Simulation summary

Calculations on B substituting for Al paired with Li substituting for Al in aluminum nitride (charge state -1, total spin 1/2, approximate point group C1) with DD-PBE0 on HSE06 geometries yield a total aluminum spin population of 0.01 electrons, a total boron spin population of -0.01 electrons, a total lithium spin population of 0.02 electrons and a total nitrogen spin population of 0.98 electrons.
With DD-PBE0 on HSE06 geometries, we obtain for Ir on Al's site in α-Al2O3 (R-3c) (charge -2, spin 1, about C3 symmetry) (remark: this charge is never the stable one) a total aluminum spin population of 0.01 electrons, a total iridium spin population of 1.56 electrons and a total oxygen spin population of 0.43 electrons.